First-principles data

* monoclinic V₆Fe₁₀MgO₂₄ (C2/m): r2SCAN meta-GGA maximum atomic magnetic moment μ_max 3.60 μ_B, net magnetization 0.00 T, absolute value of the spin polarization at E_F 71 %, energy gain of the FM state over the most stable alternative spin configuration -214 meV per magnetic atom
* Li2MgFeO4 (P2/c): r²SCAN+U magnetic moment per atom 0.0 μB/atom
* chalcopyrite BeCN2 (I-42d): r²SCAN+rVV10 ΔH_f -0.5 eV atom⁻¹
* CaZnSnN2 (P21/c): r2SCAN meta-GGA mass per unit volume 5.70 g/cm^3, ΔE vs. competing phases -51 meV/atom, crystal binding energy relative to isolated atoms 3.84 eV atom⁻¹
* Hf3Au8In13 (R3m): r2SCAN meta-GGA ΔH_f -0.4 eV atom⁻¹
* cubic AgCs (Pm3̄m): r2SCAN meta-GGA bulk modulus 9 GPa
* orthorhombic ZnMgS₂ (Pna2₁): r²SCANh calculated smallest direct gap 4.11 eV, mass per unit volume 3.02 g/cm^3, ΔE vs. competing phases 22 meV/atom
* CaCdVO3Te (P21): r²SCAN+rVV10 (remark: the magnetic order is undecided) magnetic moment per atom 0.1 μB/atom